According to PBEsol, CoMoNi2Si5 in Imm2 has an average volume per atom of 13 A^3/atom.
According to MACE-MPA-0 (machine-learned potential), Cd2SiO4 in Fddd has an average volume per atom of 13 A^3/atom.